| compound | symmetry | functional | electron density of states mass [m_e] | effective density of conduction states at 300 K [per cm³] | distance to the next conduction band [eV] | hole mass [m_e] | hole density of states mass [m_e] | effective density of valence states at 300 K [per cm³] |
|---|---|---|---|---|---|---|---|---|
| Tl2CeS2Br2 | I4/mmm | r²SCAN+rVV10 | 35 | 5.1e+21 | 0.04 | 0.64 | 1.7 | 5.4e+19 |